Simulation summary

Ta3NbMo2 (space group I4/mmm)
functional: MS2
DOS within ~0.4 eV of E_F: 1.010 states/eV per atom

Ni2PSb2Cl (space group P21)
functional: DFT-r2SCAN
DOS within ~0.4 eV of E_F: 0.353 states/eV per atom

Y7Ni2TeSe (space group Imm2), uniaxial [001] strain of +0.5%
functional: DFT-HSE06
remark: doubtful: the average over energy may be far from the value at the Fermi level itself, and can even change the other way
DOS within ~0.4 eV of E_F: 0.640 states/eV per atom

Eu-Ag compound EuAg (space group Pnma)
functional: DFT-r2SCAN
DOS within ~0.4 eV of E_F: 2.148 states/eV per atom
spin polarization around the Fermi energy: 78.60 %
arithmetic mean of the Voigt and Reuss shear moduli: 15.42 GPa
Hill Young's modulus E_H: 40.50 GPa
maximum spin magnetic moment on a single atom: 6.994 Bohr magnetons
polycrystalline Poisson's ratio ν (Hill average): 0.314

Ga2AlNAs2 (space group P3m1), using the Ga2AlNP2 cell parameters
functional: BEEF-vdW
DOS within ~0.4 eV of E_F: 0.088 states/eV per atom

Pd6MnNiS8 (space group P2/m), +1% uniaxial strain along [100], other dimensions held
functional: DFT-r2SCAN
DOS within ~0.4 eV of E_F: 0.258 states/eV per atom
spin polarization around the Fermi energy: 4.55 %
maximum spin magnetic moment on a single atom: 4.000 Bohr magnetons
E_strained − E_unstrained: 0.824 meV per atom
uniaxial tensile stress (negative in compression): 1.630 GPa

TaSn2PtS8 (space group P3m1)
functional: r²SCAN+rVV10
DOS within ~0.4 eV of E_F: 0.170 states/eV per atom

Pt-Cu-Ag-Pb compound Pt4Cu3AgPb8 (space group P-3m1)
functional: DFT-PBEsol
DOS within ~0.4 eV of E_F: 0.478 states/eV per atom

In2B4N5P (space group P3m1)
functional: rev-vdW-DF2
remark: doubtful
DOS within ~0.4 eV of E_F: 0.243 states/eV per atom

Hf-Fe-Ni compound Hf3Fe2Ni (space group I4/mmm), 67% unlike-species pairs, I4/mmm ordering
functional: DFT (LDA)
DOS within ~0.4 eV of E_F: 0.818 states/eV per atom

Ta2TiSi2C5 (space group P3m1), 10% unlike-species pairs, P3m1 ordering
functional: DFT-r2SCAN
DOS within ~0.4 eV of E_F: 0.246 states/eV per atom
E_rel (reference: P3m1 ordering, 20% unlike pairs): -2.369 meV per atom

HfCo6Ge6 (space group P6/mmm), +0.8% biaxial strain in the (10-10) plane
functional: DFT-PBEsol
DOS within ~0.4 eV of E_F: 0.717 states/eV per atom
E_strained − E_unstrained: 2.127 meV per atom
average in-plane stress (tensile positive): 3.302 GPa

Ru-Cu-Al compound RuCu3Al8 (space group C222), +3.6% biaxial strain parallel to (010)
functional: DFT-PBEsol
DOS within ~0.4 eV of E_F: 0.406 states/eV per atom
average in-plane stress (tensile positive): 4.811 GPa

strontium ruthenium iron oxide (Sr3RuFe2O9) (space group P-3m1), +1% biaxial strain parallel to (11-20)
functional: GAM
DOS within ~0.4 eV of E_F: 0.303 states/eV per atom
spin polarization around the Fermi energy: 30.03 %
maximum spin magnetic moment on a single atom: 3.525 Bohr magnetons

Mo3Ti2Se7Te3 (space group P3m1)
functional: rev-vdW-DF2
DOS within ~0.4 eV of E_F: 0.533 states/eV per atom

Co-Au-Sn compound Co9AuSn2 (space group P-3m1)
functional: DFT-HSE06
DOS within ~0.4 eV of E_F: 0.284 states/eV per atom
spin polarization around the Fermi energy: -16.35 %
maximum spin magnetic moment on a single atom: 2.127 Bohr magnetons

Ta4MoRuC2N4 (space group Cm)
functional: DFT-HSE06
DOS within ~0.4 eV of E_F: 0.262 states/eV per atom

Co2Pt5Ge3Si5 (space group R3m)
functional: DFT (LDA)
DOS within ~0.4 eV of E_F: 0.541 states/eV per atom

barium manganese iron oxide (Ba3Mn2FeO9) (space group P3m1), +0.75% biaxial strain parallel to (0001)
functional: BEEF-vdW
DOS within ~0.4 eV of E_F: 0.468 states/eV per atom
spin polarization around the Fermi energy: 27.03 %
maximum spin magnetic moment on a single atom: 3.252 Bohr magnetons

Fe6C3N2 (space group R-3m), pressurized to 2 GPa
functional: AM05
DOS within ~0.4 eV of E_F: 0.860 states/eV per atom

La2Pd3PtAgGa3 (space group Cm)
functional: DFT-r2SCAN
remark: doubtful: it relaxed to a cell whose proportions differ from the given one's by over 8%
DOS within ~0.4 eV of E_F: 0.561 states/eV per atom

Mn-Fe-Pd-Ni compound Mn3Fe3PdNi (space group Cmcm), pressurized to 4.5 GPa
functional: DFT-PBEsol
DOS within ~0.4 eV of E_F: 1.152 states/eV per atom
spin polarization around the Fermi energy: 14.99 %
maximum spin magnetic moment on a single atom: 2.859 Bohr magnetons

Sc-Ti-Hf-Pd compound ScTiHf2Pd12 (space group I4/mmm), uniaxial [100] strain of -1.5%
functional: DFT-PBEsol
DOS within ~0.4 eV of E_F: 0.181 states/eV per atom
E_strained − E_unstrained: 2.919 meV per atom
uniaxial tensile stress (negative in compression): -4.253 GPa

strontium tantalum oxide (Sr6TaO8) (space group Fm-3m), -2% biaxial strain parallel to (001)
functional: DFT-PBEsol
DOS within ~0.4 eV of E_F: 0.303 states/eV per atom
E_strained − E_unstrained: 7.987 meV per atom
average in-plane stress (tensile positive): -3.746 GPa

La-Pd-Ag compound La8Pd2Ag (space group C2/m)
functional: DFT-PBEsol
DOS within ~0.4 eV of E_F: 1.061 states/eV per atom

Sc2Co9Ga (space group P4/mmm)
functional: DFT-PBEsol
DOS within ~0.4 eV of E_F: 1.368 states/eV per atom
spin polarization around the Fermi energy: -68.77 %
arithmetic mean of the Voigt and Reuss shear moduli: 49.84 GPa
Hill Young's modulus E_H: 136.9 GPa
elastic constant C11: 222.4 GPa
elastic constant C12: 145.5 GPa

scandium silver oxide (ScAg2O4) (space group I4_1/a), uniaxial [001] strain of -1.5%
functional: v2-sregTM
remark: doubtful: the average over energy may be far from the value at the Fermi level itself, and can even change the other way
DOS within ~0.4 eV of E_F: 0.507 states/eV per atom

C10H8Cl2AgI2N2 (space group P-1)
functional: r²SCAN+D3(BJ)-ATM
remark: doubtful: a missing or small moment may come from starting with too little spin, or none
DOS within ~0.4 eV of E_F: 0.110 states/eV per atom

Ti2NbCo8Al (space group Fmmm), +2% biaxial strain in the (001) plane
functional: r²SCAN+rVV10
DOS within ~0.4 eV of E_F: 0.914 states/eV per atom

Nb3PtS6Se2 (space group P3m1)
functional: HLE17
DOS within ~0.4 eV of E_F: 0.490 states/eV per atom

LaYIr2Zn (space group Pmmn), at 1.5 GPa
functional: DFT-PBEsol
DOS within ~0.4 eV of E_F: 0.579 states/eV per atom

niobium vanadium oxide (Nb3VO8) (space group Pmmm), [100] axis strained by -2.4%, remaining dimensions unchanged
functional: DFT-PBEsol
DOS within ~0.4 eV of E_F: 0.470 states/eV per atom
spin polarization around the Fermi energy: 37.85 %
maximum spin magnetic moment on a single atom: 1.514 Bohr magnetons